First-principles data

When Sc3SiSe2 (P-3m1, #164) is calculated with r²SCAN+rVV10, the mass density is 4.35 g/cm^3, the formation energy ΔEcp relative to the most competing phases is 49 meV/atom, the cohesion energy is 5.33 eV per atom and the density of states at the Fermi level is 0.34 per eV per atom. When Sc3Rh7P4 (C2/m, #12) is calculated with r²SCAN+rVV10, the mass density is 8.00 g/cm^3, the formation energy ΔEcp relative to the most competing phases is -31 meV/atom, the cohesion energy is 5.98 eV per atom and the density of states at the Fermi level is 0.53 per eV per atom. When Sc6Ni2In (Immm, #71) is calculated with DFT (r2SCAN), the mass density is 4.52 g/cm^3, the formation energy ΔEcp relative to the most competing phases is 3 meV/atom, the cohesion energy is 4.38 eV per atom and the density of states at the Fermi level is 0.94 per eV per atom. We ran r²SCAN+rVV10 on HfTi3N (Pmn21, #31) and found that its mass density is 7.24 g/cm^3, its formation energy ΔEcp relative to the most competing phases is 55 meV/atom, its cohesion energy is 6.12 eV per atom and its density of states at the Fermi level is 0.58 per eV per atom. We ran vdW-DF3-opt2 on Sc5SbTe4 (I4/m) and found that its mass density is 5.70 g/cm^3, its formation energy ΔEcp relative to the most competing phases is 49 meV/atom and its density of states at the Fermi level is 0.71 per eV per atom. We ran r²SCAN+U on K4Fe(P3O9)2·4H2O (P-1, #2) and found that its mass density is 2.46 g/cm^3 and its formation energy ΔEcp relative to the most competing phases is 41 meV/atom. When YVNi2Sn2 (R3m) is calculated with DFT (r2SCAN), the mass density is 7.25 g/cm^3, the formation energy ΔEcp relative to the most competing phases is 43 meV/atom and the cohesion energy is 4.53 eV per atom. We ran DFT (r2SCAN) on Cu5GeP (P4/mmm) and found that its mass density is 7.78 g/cm^3, its formation energy ΔEcp relative to the most competing phases is 30 meV/atom, its cohesion energy is 3.84 eV per atom and its density of states at the Fermi level is 0.26 per eV per atom. We ran DFT (r2SCAN) on Y3Ru2Ga9 (Immm, #71) and found that its mass density is 7.39 g/cm^3, its formation energy ΔEcp relative to the most competing phases is 13 meV/atom, its cohesion energy is 4.25 eV per atom and its density of states at the Fermi level is 0.31 per eV per atom. When CdSnAsP (Cc, #9) is calculated with DFT (r2SCAN), the mass density is 5.21 g/cm^3, the formation energy ΔEcp relative to the most competing phases is 2 meV/atom and the cohesion energy is 2.82 eV per atom. We ran r²SCAN+rVV10 on VBO4 (I-4) and found that its mass density is 2.63 g/cm^3, its formation energy ΔEcp relative to the most competing phases is 44 meV/atom and its cohesion energy is 6.24 eV per atom. We ran DFT (r2SCAN) on Lu2WO6 (P2/c, #13) and found that its mass density is 9.75 g/cm^3, its formation energy ΔEcp relative to the most competing phases is -48 meV/atom and its cohesion energy is 7.02 eV per atom.